First-principles data

Task: estimate the r²SCAN with half a core hole result for an O atom (neighbours Ga at 1.78 Å (which has 3 O), Ga at 1.90 Å (4 O), In at 2.26 Å (5 O); 2.83 Å from the defect) at an O vacancy (charge +2; the missing O was bonded to 1 In, 1 Ga and 2 Zn; nearest metals In at 2.2 Å, Ga at 2.4 Å, Zn at 2.4 Å, Zn at 2.5 Å and In at 3.6 Å) in amorphous InGaZnO4 (cooled at 270 K/ps) (1 eV broadening, energy scale calibrated to ZnO's measured peak) (remark: not checked against measurements; a learned potential made the glass).
Answer: peak cross-section of the O K-edge absorption (1st of 2 peaks) 0.86 Mb and peak cross-section of the O K-edge absorption (2nd of 2 peaks) 1.35 Mb

Q: What does optB88-vdW//rev-vdW-DF2 give for the surface reaction SiI(CH₃)₃_ads → Si(CH₃)₃_ads + I_ads on single-crystal Mo(110) (remark: the same calculation in rev-vdW-DF2 missed its lab check)?
A: The activation barrier from the adsorbed reactant is 0.18 eV and the energy of the transition state relative to the gas-phase reactant is -0.99 eV.

Q: What does r²SCAN with HSE06 band edges + a polaron self-interaction correction give for Si on As's site in zinc-blende AlAs in F-43m (remark: may be too deep; this method missed its lab check)?
A: The transition level above valence band (0/-1) is 0.57 eV and the transition level below conduction band (0/-1) is 1.52 eV.

Task: estimate the rev-vdW-DF2 result for the reaction RuF5* + Zn* → RuF4* + ZnF* on Ru(0001) (remark: this method missed its lab check; the saddle is only one stage's, and another may be higher; DFT didn't follow the whole path).
Answer: activation barrier from the separately adsorbed reactants 0.11 eV